Computed values

| Compound | System | Method | Remark | Reactive adsorption energy from the gas (negative if exothermic) [eV] |
|---|---|---|---|---|
| F2 adsorbed on the clean m-HfO2(-111) surface | coverage 0.76 per nm², reacted: split into 2 × F (on Hf), 1 F-F bond opened | ωB97M-V//r2SCAN+rVV10 | not checked against measurements | -3.87 |
| SiH3(NiPr2) adsorbed on hydroxylated rutile SnO2(110), with 4.7 terminal OH and 4.7 bridging OH per nm² | coverage 0.78 per nm², reacted: split into SiC6H16N (on O) and H (on O), 1 Si-H bond opened | r2SCAN+rVV10 | not checked against measurements; electrons probably enter the slab's conduction band, so it's sensitive to the cell and method; depends on the slab's thickness; other products may be lower | -1.03 |
| CoCp(CO)2 adsorbed on Si(100)-(2×1), with one F on each dimer atom | coverage 0.85 per nm², reacted: 1 of its O on 1 Si, 1 of its C on 1 Si, inserted into a surface bond, and in the surface 1 Si-Si bond opened | ωB97M-V//r2SCAN+rVV10 | not checked against measurements; other products may be lower | -0.51 |
| HI on clean Ru(0001) | coverage 0.99 per nm², reacted: split into I (on Ru) and H (on Ru), 1 I-H bond opened | rev-vdW-DF2 | the same calculation in r2SCAN+rVV10 missed its lab check; other products may be lower | -3.20 |